First-principles data

IrMg3 (#62) by r2SCAN -> Vzz(Ir) -5.51 ×10²¹ V/m², Ir-site field-gradient asymmetry parameter 0.66, Ir quadrupolar coupling constant CQ (absolute value) 109 MHz, maximum iridium nuclear quadrupole resonance (NQR) frequency 58.1 MHz
BeZn3S4 (#121), Zn interstitial by r2SCAN with HSE06 band edges (remark: further charges may be stable) -> zero-phonon line for hole capture in charge state 0 2.66 eV, dFC (hole capture, initial charge state 0) 0.63 eV, mean energy of the phonons coupled to hole capture by a centre of charge 0 38 meV, PL peak position for radiative hole capture by the 0 charge state 2.03 eV, emission FWHM at 300 K for hole capture in charge state 0 0.46 eV
monoclinic ZrO2 (#14), N–Ca defect pair (N(O)–Ca(Zr)) by HSE06 -> complex binding energy (energy released on pairing) for (Ca(Zr)-N(O))²⁺ formed from Ca(Zr)²⁻ + N(O)⁴⁺ 2.28 eV, complex binding energy (energy released on pairing) for (Ca(Zr)-N(O))³⁻ formed from Ca(Zr)²⁻ + N(O)⁻ -0.64 eV
Mn3CoMgO8 (#8) by r2SCAN+U -> number of electrons in occupied 3d states per Co atom 7.2, VBM-referenced center of mass of the occupied Co 3d partial DOS -2.71 eV, number of electrons in occupied 3d states per Mn atom 4.8, VBM-referenced center of mass of the occupied Mn 3d partial DOS -4.90 eV, number of electrons in occupied 2p states per O atom 5.0, VBM-referenced center of mass of the occupied O 2p partial DOS -3.95 eV
SnO (Pmn21), Gd on Sn's site, in the growth that favours it most by r2SCAN+rVV10 with HSE06 band edges (remark: further charges may be stable) -> energy of formation for net charge +1 with the electron chemical potential at the VBM 1.01 eV, energy of formation for net charge 0 with the electron chemical potential at the VBM 3.05 eV
Cu4Nb5Si4 (#87), neutral Nb vacancy, Wyckoff 2a, (x, y, z) = (0, 0, 0), Nb-rich chemical potentials by r2SCAN -> formation energy before relaxation 4.07 eV
SnAuGeAs (#160) by r2SCAN+rVV10 -> Vzz(Au) -31.4 ×10²¹ V/m², Au-site field-gradient asymmetry parameter 0.00, Au quadrupolar coupling constant CQ (absolute value) 415 MHz, maximum gold nuclear quadrupole resonance (NQR) frequency 208 MHz
PbO2 (C2/m) by HSE06+SOC -> relaxation-time-normalized electrical conductivity of the undoped crystal along its most conductive axis at 600 K 0.0090 ×10¹⁸ per Ω m s, relaxation-time-normalized electrical conductivity of the undoped crystal along its most conductive axis at 900 K 0.20 ×10¹⁸ per Ω m s, undoped electrical conductivity normalised by relaxation time τ (second principal axis, 600 K) 0.0080 ×10¹⁸ per Ω m s, undoped electrical conductivity normalised by relaxation time τ (second principal axis, 900 K) 0.18 ×10¹⁸ per Ω m s, undoped σ/τ along the least conducting axis at 600 K 0.0065 ×10¹⁸ per Ω m s, undoped σ/τ along the least conducting axis at 900 K 0.15 ×10¹⁸ per Ω m s